Simulation summary

crystal, symmetry, system, theory, remark, result, lab value
MgCdTeSe, "P4/mmm, tetragonal", -, MS-B86bl, doubtful: it includes the strain energy of another functional's geometry, formation energy -0.64 eV per atom, -
CrIr3, "Pm-3m, cubic", -0.75% axial strain in the [111] direction, WC, -, theoretical band gap 0.00 eV, -
rock salt zinc sulphide, -, "biaxial ε∥ = -2.4%, (001) plane", PBEsol, -, reflectance at 589 nm 29.93 %; refractive index at 589 nm 3.416; extinction coefficient at 589 nm 0.009; refractive index at 193 nm 1.470; extinction coefficient at 193 nm 2.463, unstrained ZnS (phase not stated): refractive index 2.356 (Ag-activated)
SnReSe4, "C2/m, monoclinic", -, r2SCAN+rVV10, -, volume 24.2 Å³ per atom, -
Xe, Im-3m, -, rVV10, -, median energy of the optical transitions 9.479 eV, -
URe2, "P63/mmc, hexagonal", +2% axial strain in the [0001] direction, rMS-RPBEl, -, density of states within about 0.4 eV of the Fermi level 1.710 states/eV per atom, -
antiperovskite FeCo3N, -, +2.4% axial strain in the [110] direction, PBEsol, -, density of states within about 0.2 eV of the Fermi level 0.814 states/eV per atom; spin polarisation near the Fermi level -68.88 %; largest spin moment on one atom 3.042 μB; magnetocrystalline anisotropy (positive for an easy axis) 0.009 meV/atom; magnetocrystalline anisotropy per volume (positive for an easy axis) 0.146 MJ/m³; orbital moment of the most magnetic element 0.079 μB, -
Co7Ni2, P-31m, -, MACE-MPA-0 (machine-learned potential), without LO-TO splitting, highest zone-center phonon frequency 236 cm⁻¹, -